- (100) LaIrSbO surface (P4/nmm, No. 129), 8.4 Å film: DFT-r2SCAN vacuum work function 3.55 eV
- InGa5Se5S (Cm, No. 8), nanosheet, 1 layer: rVV10 cleaving energy 0.32 J/m^2
- NbW2MoS8 (P1, No. 1), tungsten-site tantalum (Ta_W) (site 1 of 2), 1 in 6: HSE06+D3(BJ) (remark: doubtful: it includes the strain energy of another functional's geometry) substitutional energy -0.66 eV
- Ti3Bi (I4/mcm, No. 140): DFT-r2SCAN average DOS within approximately ±0.4 eV of the Fermi level 0.997 states/eV per atom
- K2ZrTaO6 (Fm-3m, No. 225): SOGGA average DOS within approximately ±0.4 eV of the Fermi level 0.480 states/eV per atom
- (100) Hf4CoBi2 surface (I4/mcm, No. 140), 10.9 Å film: DFT-PBEsol computed band gap E_g 0.00 eV
- Cu2HgSnTe4 (I-42m), Ru substituting for Cu, 1 in 8: PET-OMat-S (machine-learned potential) substitutional energy 1.59 eV
- Pd3Au4Bi (I4/mmm, No. 139), neutral missing gold atom (V_Au), 32-atom cell: DFT-r2SCAN average DOS within approximately ±0.4 eV of the Fermi level 0.461 states/eV per atom
- ordered WMo2Al0.5Ga0.5 (Pmmm, No. 47): DFT-PBEsol K_0 254 GPa
- Sc4Pd2CuIn (R-3m): DFT-r2SCAN cell parameter a 4.735 Å, unit-cell edge length c 23.16 Å, theoretical density 6.326 g/cm3, mean NN distance 2.807 Å, shortest nearest-neighbor distance 2.719 Å
- La2ZnGe (Fm-3m), neutral Zn-on-La antisite, 32-atom cell: DFT-PBEsol (remark: doubtful: the average over energy may be far from the value at the Fermi level itself, and can even change the other way) average DOS within approximately ±0.4 eV of the Fermi level 0.709 states/eV per atom
- Bi6Sb4SeS (C2/m): PET-OMat-S (machine-learned potential) enthalpy of formation 0.00 eV/atom
- ordered Cd0.75Zn0.25S0.75Te0.25 (R3m, No. 160): DFT-r2SCAN hole eff. mass (directional harmonic avg.) 0.330 m₀
- RhPdCuAl (F-43m, No. 216), neutral missing rhodium atom (V_Rh), 32-atom cell: DFT-r2SCAN average outward breathing displacement of the defect's nearest neighbours -0.054 Å, maximum displacement of a host atom from its unrelaxed position 0.097 Å
- Fr2Se, (110) slab, about 15 Å thick, with K for the outermost Fr: DFT-HSE06 computed minimum direct band gap 2.101 eV
- La5Zn2Sn (I4/mcm, No. 140), neutral tin antisite on the zinc site (Sn_Zn), 32-atom cell, from the pure elements: MS-PBEl (remark: doubtful: it includes the strain energy of another functional's geometry) formation enthalpy -1.33 eV